Simulation summary

Task: estimate the DFT-HSE06 result for electrons in half-Heusler ErAuSn [F-43m].
Answer: thermoelectric power (TEP) at 300 K with doping of 1e+18 per cubic centimetre -245 μV K⁻¹, thermoelectric power (TEP) at 300 K with doping of 1e+19 per cubic centimetre -313 μV K⁻¹, thermoelectric power (TEP) at 300 K with doping of 1e+20 per cubic centimetre -135 μV K⁻¹ and thermoelectric power (TEP) at 300 K with doping of 1e+21 per cubic centimetre -30 μV K⁻¹

Task: estimate the r²SCAN with spin–orbit coupling result for holes in Ca3Si2O7 [P21/c].
Answer: thermoelectric power (TEP) at 300 K with doping of 1e+18 per cubic centimetre 649 μV K⁻¹, thermoelectric power (TEP) at 300 K with doping of 1e+19 per cubic centimetre 451 μV K⁻¹, thermoelectric power (TEP) at 300 K with doping of 1e+20 per cubic centimetre 256 μV K⁻¹ and thermoelectric power (TEP) at 300 K with doping of 1e+21 per cubic centimetre 79 μV K⁻¹

Task: estimate the r²SCAN with spin–orbit coupling result for electrons in Ba2ZnO3 [C2/c].
Answer: thermoelectric power (TEP) at 300 K with doping of 1e+18 per cubic centimetre -381 μV K⁻¹, thermoelectric power (TEP) at 300 K with doping of 1e+19 per cubic centimetre -192 μV K⁻¹ and thermoelectric power (TEP) at 300 K with doping of 1e+20 per cubic centimetre -59 μV K⁻¹

Q: What does r²SCAN with spin–orbit coupling give for conduction electrons in tetragonal PdRuZr2Sb2 [I-42d] (remark: The undoped crystal's own electrons and holes change the coefficient by 10 μV/K or more up to 10¹⁸ per cm³ at 900 K, and the second set's often at heavier doping and lower temperature too. Those values hang on the gap, and on giving electrons and holes the same relaxation time. HSE06 gives these bands a gap of 1.14 eV)?
A: The thermoelectric power (TEP) at 300 K with doping of 1e+18 per cubic centimetre is -529 μV K⁻¹, the thermoelectric power (TEP) at 300 K with doping of 1e+19 per cubic centimetre is -332 μV K⁻¹, the thermoelectric power (TEP) at 300 K with doping of 1e+20 per cubic centimetre is -152 μV K⁻¹ and the thermoelectric power (TEP) at 300 K with doping of 1e+21 per cubic centimetre is -43 μV K⁻¹.

Q: What does HSE06 with spin–orbit coupling give for hole transport in triclinic Cs2Al2O9P2 [P-1] (remark: The holes are so heavy that they may hop rather than move in bands, which the calculation assumes)?
A: The thermoelectric power (TEP) at 300 K with doping of 1e+18 per cubic centimetre is 750 μV K⁻¹, the thermoelectric power (TEP) at 300 K with doping of 1e+19 per cubic centimetre is 552 μV K⁻¹, the thermoelectric power (TEP) at 300 K with doping of 1e+20 per cubic centimetre is 354 μV K⁻¹ and the thermoelectric power (TEP) at 300 K with doping of 1e+21 per cubic centimetre is 163 μV K⁻¹.

Q: What does r²SCAN with spin–orbit coupling give for conduction electrons in trigonal SnAs4Se7 [P-3m1] (remark: The undoped crystal's own electrons and holes change the coefficient by 10 μV/K or more up to 10¹⁹ per cm³ at 600 K and up to 10¹⁹ at 900 K, and the second set's often at heavier doping and lower temperature too. Those values hang on the gap, and on giving electrons and holes the same relaxation time. r2SCAN usually makes a gap too narrow. HSE06 gives these bands a gap of 0.42 eV)?
A: The thermoelectric power (TEP) at 300 K with doping of 1e+18 per cubic centimetre is -323 μV K⁻¹, the thermoelectric power (TEP) at 300 K with doping of 1e+19 per cubic centimetre is -139 μV K⁻¹, the thermoelectric power (TEP) at 300 K with doping of 1e+20 per cubic centimetre is -49 μV K⁻¹ and the thermoelectric power (TEP) at 300 K with doping of 1e+21 per cubic centimetre is -68 μV K⁻¹.

Q: What does r²SCAN with spin–orbit coupling give for hole transport in tetragonal AgBO2 [I-42d]?
A: The thermoelectric power (TEP) at 300 K with doping of 1e+18 per cubic centimetre is 740 μV K⁻¹, the thermoelectric power (TEP) at 300 K with doping of 1e+19 per cubic centimetre is 542 μV K⁻¹, the thermoelectric power (TEP) at 300 K with doping of 1e+20 per cubic centimetre is 348 μV K⁻¹ and the thermoelectric power (TEP) at 300 K with doping of 1e+21 per cubic centimetre is 180 μV K⁻¹.

Task: estimate the r²SCAN with spin–orbit coupling result for conduction electrons in monoclinic AsP3 [Cm] (remark: The undoped crystal's own electrons and holes change the coefficient by 10 μV/K or more up to 10¹⁸ per cm³ at 300 K, up to 10²⁰ at 600 K and up to 10²⁰ at 900 K, and the second set's often at heavier doping and lower temperature too. Those values hang on the gap, and on giving electrons and holes the same relaxation time. r2SCAN usually makes a gap too narrow. HSE06 gives these bands a gap of 0.55 eV).
Answer: thermoelectric power (TEP) at 300 K with doping of 1e+18 per cubic centimetre -262 μV K⁻¹, thermoelectric power (TEP) at 300 K with doping of 1e+19 per cubic centimetre -299 μV K⁻¹, thermoelectric power (TEP) at 300 K with doping of 1e+20 per cubic centimetre -141 μV K⁻¹ and thermoelectric power (TEP) at 300 K with doping of 1e+21 per cubic centimetre -43 μV K⁻¹

Q: What does r²SCAN with spin–orbit coupling give for hole transport in CsCl-type CsBr?
A: The thermoelectric power (TEP) at 300 K with doping of 1e+18 per cubic centimetre is 647 μV K⁻¹, the thermoelectric power (TEP) at 300 K with doping of 1e+19 per cubic centimetre is 449 μV K⁻¹, the thermoelectric power (TEP) at 300 K with doping of 1e+20 per cubic centimetre is 258 μV K⁻¹ and the thermoelectric power (TEP) at 300 K with doping of 1e+21 per cubic centimetre is 118 μV K⁻¹.

Task: estimate the HSE06 with spin–orbit coupling result for hole transport in hexagonal SnGaSr [P6_3/mmc].
Answer: thermoelectric power (TEP) at 300 K with doping of 1e+18 per cubic centimetre -5 μV K⁻¹, thermoelectric power (TEP) at 300 K with doping of 1e+19 per cubic centimetre -4 μV K⁻¹, thermoelectric power (TEP) at 300 K with doping of 1e+20 per cubic centimetre -3 μV K⁻¹ and thermoelectric power (TEP) at 300 K with doping of 1e+21 per cubic centimetre -1 μV K⁻¹

Task: estimate the r²SCAN with spin–orbit coupling result for hole transport in elpasolite ScNaK2F6 [Fm-3m] (remark: The holes are so heavy that they may hop rather than move in bands, which the calculation assumes).
Answer: thermoelectric power (TEP) at 300 K with doping of 1e+18 per cubic centimetre 827 μV K⁻¹, thermoelectric power (TEP) at 300 K with doping of 1e+19 per cubic centimetre 629 μV K⁻¹, thermoelectric power (TEP) at 300 K with doping of 1e+20 per cubic centimetre 431 μV K⁻¹ and thermoelectric power (TEP) at 300 K with doping of 1e+21 per cubic centimetre 233 μV K⁻¹

Q: What does r²SCAN with spin–orbit coupling give for electrons in PbV2O6 [C2/m] (remark: The electrons are so heavy that they may hop rather than move in bands, which the calculation assumes)?
A: The thermoelectric power (TEP) at 300 K with doping of 1e+18 per cubic centimetre is -807 μV K⁻¹, the thermoelectric power (TEP) at 300 K with doping of 1e+19 per cubic centimetre is -608 μV K⁻¹, the thermoelectric power (TEP) at 300 K with doping of 1e+20 per cubic centimetre is -410 μV K⁻¹ and the thermoelectric power (TEP) at 300 K with doping of 1e+21 per cubic centimetre is -211 μV K⁻¹.